reaction (CH3)2NNH2* → N(CH3)2* + NH2* on Rh(111) precovered with 1.3 hfac per nm², 1.57 nm² cell, hfac: hexafluoroacetylacetonate | rev-vdW-DF2 | N-N distance in the transition state (breaking bond) 2.55 Å | magnitude of the transition state's imaginary frequency (rigid slab) 119 cm-1 | net Bader charge on the adsorbate in the transition state -0.07 e | zero-point correction to the forward barrier -0.17 eV
dissociation of adsorbed N₂ into 2 N adatoms on Ru(10-15) with NH preadsorbed at 8.9 nm⁻², cell cross-section 1.35 nm^2 | rev-vdW-DF2 (remark: the barrier may be too high, as the path starts above the reactants' lowest state) | N-N distance in the transition state (breaking bond) 1.82 Å | magnitude of the transition state's imaginary frequency (rigid slab) 407 cm-1 | net Bader charge on the adsorbate in the transition state -1.33 e | zero-point correction to the forward barrier -0.05 eV